Computed values

Tb on K's site in K6Si2O7 in P21/c (site 4e at 0.29 0.53 0.05) was studied in HSE06 (remark: further charges may be stable; 4f levels left out), where its (2+/+) double donor level above the valence band equals 4.57 eV and its (2+/+) double donor level below the conduction band equals 0.68 eV. Interstitial O neighboring a substitutional Al impurity at the La site in hexagonal La₂O₃ in P-3m1 was studied in r2SCAN, where its (+/0) donor level above the valence band equals 0.41 eV and its (0/2-) transition level above the valence band equals 1.22 eV. A missing Bi atom in kyawthuite (BiSbO₄) was studied in HSE06, where its (3+/2+) triple donor level above the valence band equals 0.66 eV, its (3+/2+) triple donor level below the conduction band equals 3.64 eV, its (2+/+) double donor level above the valence band equals 0.68 eV, its (2+/+) double donor level below the conduction band equals 3.61 eV, its (+/0) donor level above the valence band equals 1.45 eV and its (+/0) donor level below the conduction band equals 2.85 eV. Within DD-RSH-CAM, an interstitial H atom in SnGe₃O₈ in Immm is found to have a (+/0) donor level above the valence band of 4.64 eV and a (+/0) donor level below the conduction band of 0.02 eV.